{"compound": "PtAu", "space_group": "P4/mmm", "method": "r²SCAN", "electronic DOS in a window of about ±0.4 eV centered on the Fermi energy [states/eV per atom]": 0.872}
{"compound": "HfTa2NbN4", "space_group": "P3m1", "system": "neutral Hf-on-Nb antisite, 32-atom cell", "method": "r²SCAN", "electronic DOS in a window of about ±0.4 eV centered on the Fermi energy [states/eV per atom]": 0.225}
{"compound": "ZrTaAlC", "space_group": "P63mc, no. 186", "system": "oxygen incorporated on the carbon sublattice, O doping level: 12.5%", "method": "HSE06", "electronic DOS in a window of about ±0.4 eV centered on the Fermi energy [states/eV per atom]": 0.267}
{"compound": "Ta3B4", "space_group": "Immm", "method": "TM", "electronic DOS in a window of about ±0.4 eV centered on the Fermi energy [states/eV per atom]": 0.272}
{"compound": "MgNiSi3", "space_group": "I4mm, no. 107", "method": "LDA", "electronic DOS in a window of about ±0.4 eV centered on the Fermi energy [states/eV per atom]": 0.350}
{"compound": "NiAuZn6", "space_group": "P4/mmm, no. 123", "method": "HISS", "electronic DOS in a window of about ±0.4 eV centered on the Fermi energy [states/eV per atom]": 0.217}
{"compound": "La5Ti2O12", "space_group": "C2/m, no. 12", "system": "neutral vacancy on the lanthanum sublattice (site 2 of 3), 38-atom supercell", "method": "HISS", "electronic DOS in a window of about ±0.4 eV centered on the Fermi energy [states/eV per atom]": 0.537}
{"compound": "TiPt2SSe5", "space_group": "P3m1, no. 156", "system": "iodine incorporated on the sulfur sublattice, substituted fraction x = 1/4", "method": "HSE06+D3(BJ)", "electronic DOS in a window of about ±0.4 eV centered on the Fermi energy [states/eV per atom]": 0.297}
{"compound": "TiTaAlC", "space_group": "P-6m2, no. 187", "system": "nitrogen incorporated on the carbon sublattice, substituted fraction x = 1/8", "method": "GGA-PBEsol", "electronic DOS in a window of about ±0.4 eV centered on the Fermi energy [states/eV per atom]": 0.353}
{"compound": "FeCo5", "space_group": "R32, no. 155", "method": "optPBE-vdW", "electronic DOS in a window of about ±0.4 eV centered on the Fermi energy [states/eV per atom]": 1.212, "spin polarization near EF [%]": -42.70, "largest local magnetic moment (spin contribution) [μB]": 2.497}
{"compound": "CaRh6As4", "space_group": "P-6m2, no. 187", "system": "germanium incorporated on the arsenic sublattice (9-fold site), substituted fraction x = 1/12", "method": "GGA-PBEsol", "electronic DOS in a window of about ±0.4 eV centered on the Fermi energy [states/eV per atom]": 0.462}
{"compound": "BeCuSeTe", "space_group": "Cc, no. 9", "method": "WC", "electronic DOS in a window of about ±0.4 eV centered on the Fermi energy [states/eV per atom]": 0.554}
{"compound": "Chevrel-phase Mo6BiSe8", "method": "HSE06", "electronic DOS in a window of about ±0.4 eV centered on the Fermi energy [states/eV per atom]": 0.289}
{"compound": "Mo2RhCo", "space_group": "P4/mmm, no. 123", "system": "tungsten incorporated on the molybdenum sublattice, substituted fraction x = 1/16", "method": "BLYP", "electronic DOS in a window of about ±0.4 eV centered on the Fermi energy [states/eV per atom]": 0.757}
{"compound": "Sr2Ca6RhAg", "space_group": "Fm-3m", "system": "Ba substituting for Sr, 1 in 8", "method": "GGA-PBEsol", "electronic DOS in a window of about ±0.4 eV centered on the Fermi energy [states/eV per atom]": 0.789}
{"compound": "cubic K2IrBr6", "system": "neutral native potassium interstitial, 36-atom supercell", "method": "GGA-PBEsol", "electronic DOS in a window of about ±0.4 eV centered on the Fermi energy [states/eV per atom]": 0.654}
{"compound": "YPd3Al2", "space_group": "P63/mmc, no. 194", "system": "zinc incorporated on the palladium sublattice (4-fold site), substituted fraction x = 1/24", "method": "HSE12", "electronic DOS in a window of about ±0.4 eV centered on the Fermi energy [states/eV per atom]": 0.326}
{"compound": "Sc2CrC2", "space_group": "C2/m, no. 12", "system": "titanium incorporated on the scandium sublattice (4-fold site), substituted fraction x = 1/12", "method": "GGA-PBEsol", "electronic DOS in a window of about ±0.4 eV centered on the Fermi energy [states/eV per atom]": 0.600}
{"compound": "W3Co2Al3", "space_group": "P-62m, no. 189", "method": "GGA-PBEsol", "electronic DOS in a window of about ±0.4 eV centered on the Fermi energy [states/eV per atom]": 0.741}
{"compound": "Sr3CaAg8Al8", "space_group": "I4mm, no. 107", "method": "GGA-PBEsol", "electronic DOS in a window of about ±0.4 eV centered on the Fermi energy [states/eV per atom]": 0.515, "enthalpy of mixing ΔH_mix from the P4/nmm end members SrAg2Al2 and CaAg2Al2 [meV per atom]": 0.542}
{"compound": "Ba6Ga5N", "space_group": "R-3c, no. 167", "system": "neutral oxygen interstitial, 24-atom supercell", "method": "HLE17", "remark": "doubtful: the average over energy may be far from the value at the Fermi level itself, and can even change the other way", "electronic DOS in a window of about ±0.4 eV centered on the Fermi energy [states/eV per atom]": 0.367}
{"compound": "Ta2NbW3", "space_group": "Cmmm, no. 65", "system": "neutral niobium-on-tungsten antisite defect (next to 2 Nb and 6 Ta), 36-atom supercell", "method": "r²SCAN", "electronic DOS in a window of about ±0.4 eV centered on the Fermi energy [states/eV per atom]": 0.746}
{"compound": "Sr2Ag6In", "space_group": "P-3m1, no. 164", "method": "GGA-PBEsol", "electronic DOS in a window of about ±0.4 eV centered on the Fermi energy [states/eV per atom]": 0.425}
{"compound": "RuIrO4", "space_group": "I41md, no. 109", "method": "OFR2", "electronic DOS in a window of about ±0.4 eV centered on the Fermi energy [states/eV per atom]": 0.483}
{"compound": "Pt4Ag5", "space_group": "I4/mmm, no. 139", "method": "HSE06", "electronic DOS in a window of about ±0.4 eV centered on the Fermi energy [states/eV per atom]": 0.398}
{"compound": "CoAg", "space_group": "P-3m1, no. 164", "system": "gold incorporated on the silver sublattice, substituted fraction x = 1/18", "method": "N12", "electronic DOS in a window of about ±0.4 eV centered on the Fermi energy [states/eV per atom]": 0.784, "spin polarization near EF [%]": -61.19, "total magnetic moment per cell [μB]": 29.25, "largest local magnetic moment (spin contribution) [μB]": 1.669}
{"compound": "Pt9Zn2Sn", "space_group": "P4/mmm, no. 123", "system": "neutral vacancy on the platinum sublattice (site 4 of 4), 24-atom supercell", "method": "r²SCAN+SOC", "electronic DOS in a window of about ±0.4 eV centered on the Fermi energy [states/eV per atom]": 0.668}
{"compound": "Y4Ni3Bi8", "space_group": "P-4m2", "system": "neutral Bi-on-Ni antisite (site 3 of 3), 30-atom cell", "method": "GGA-PBEsol", "remark": "doubtful", "electronic DOS in a window of about ±0.4 eV centered on the Fermi energy [states/eV per atom]": 0.500}
{"compound": "L12 TaCo3", "system": "hafnium incorporated on the cobalt sublattice, substituted fraction x = 1/24", "method": "GGA-PBEsol", "electronic DOS in a window of about ±0.4 eV centered on the Fermi energy [states/eV per atom]": 1.024}
{"compound": "Y4AsSe3", "space_group": "Pm-3m", "system": "Lu substituting for Y (next to 2 As and 4 Se), 1 in 16", "method": "GGA-PBEsol", "electronic DOS in a window of about ±0.4 eV centered on the Fermi energy [states/eV per atom]": 0.432}
{"compound": "Ti4Ni2P3", "space_group": "Amm2", "system": "Zr substituting for Ti (site 1 of 3), 1 in 16", "method": "HSE06", "electronic DOS in a window of about ±0.4 eV centered on the Fermi energy [states/eV per atom]": 0.353}
{"compound": "Ba5Ga5Sn", "space_group": "P-6m2, no. 187", "system": "lead incorporated on the tin sublattice, substituted fraction x = 1/4", "method": "GGA-PBEsol", "remark": "doubtful", "electronic DOS in a window of about ±0.4 eV centered on the Fermi energy [states/eV per atom]": 0.417}